DFT results

Compound  Case  Theory  Remark  Surface binding energy of the solute relative to a substitutional site in bulk Ru, negative for binding, at the most stable site on either fracture surface [eV]
aluminum impurity at the CSL Σ7 (21-30)[0001] symmetric tilt boundary in close-packed hexagonal ruthenium  one solute atom per 0.61 nm²  DFT-r2SCAN  not checked against measurements; the host has moments that may be an artifact  -1.40